Simulation summary

rev-vdW-DF2 predicts that W(CH3)6 adsorbed on Si-terminated tetragonal WSi2(112) precovered with 3.2 N(CH3)2 per nm² (1.24 nm² cell) (remark: this method missed its lab check on clean surfaces) has an adsorption energy E_ads (negative = bound) of -0.60 eV and a change in E_ads with respect to the pristine surface (positive = less strongly bound) of -0.01 eV.
r²SCAN+rVV10//rev-vdW-DF2 predicts that TaF5 on Si-terminated TaSi2(10-12) with 17.7 Ta atoms per nm² preadsorbed (in-plane cell area 1.53 nm²) (remark: the same calculation in rev-vdW-DF2 missed its lab check on clean surfaces; an adsorbed state may be short-lived; the layer has a lower arrangement that the search missed) has an adsorption energy E_ads (negative = bound) of -5.47 eV and a change in E_ads with respect to the pristine surface (positive = less strongly bound) of -4.55 eV.
optB88-vdW//rev-vdW-DF2 gives O3 adsorbed on Ir(111) precovered with 1.9 hfac per nm² (1.61 nm² cell, hfac: hexafluoroacetylacetonate) (remark: the same calculation in rev-vdW-DF2 missed its lab check on clean surfaces; the layer rearranges into a higher form than its reference, and a lower one may exist; an adsorbed state may be short-lived; it may split as it lands) an adsorption energy E_ads (negative = bound) of -2.60 eV.
rev-vdW-DF2//r²SCAN+rVV10 predicts that WCl5 adsorbed on Si(111), with one Cl on each top Si atom (coverage 0.87 per nm², intact) (remark: not checked against measurements) has an adsorption energy (negative if bound) of -0.33 eV.
HSE06-D3//r²SCAN+rVV10 gives TaCl5 on clean monoclinic HfO2(001) (undissociated, 0.95 molecules/nm²) (remark: not checked against measurements; the surface is metastable, as it has a lower form; at best metastable, as a reacted form is lower in r2SCAN+rVV10) an adsorption energy (negative if bound) of -3.75 eV.
rev-vdW-DF2 predicts that atomic Cl adsorbed on Ru/Si-terminated CsCl-type RuSi(110) precovered with 2.1 tmm per nm² (0.97 nm² cell, tmm: trimethylenemethane) (remark: this method missed its lab check on clean surfaces) has an adsorption energy E_ads (negative = bound) of -3.28 eV and a change in E_ads with respect to the pristine surface (positive = less strongly bound) of -0.24 eV.
RPBE//rev-vdW-DF2 predicts that MoH2(EtCp)2 adsorbed on Mo(110) precovered with 9.1 O per nm² (in-plane cell area 1.75 nm²) (remark: the same calculation in rev-vdW-DF2 missed its lab check on clean surfaces; an adsorbate's ring lies on the surface, and has nearly left its metal) has an adsorption energy E_ads (negative = bound) of -0.55 eV.
optB88-vdW//rev-vdW-DF2 predicts that OCHCHCO on Rh(100) (remark: the same calculation in rev-vdW-DF2 missed its lab check) has an adsorption energy E_ads (negative = bound) of -2.85 eV and a formation energy relative to H2O(g), CH4(g) and H2(g) of 2.99 eV.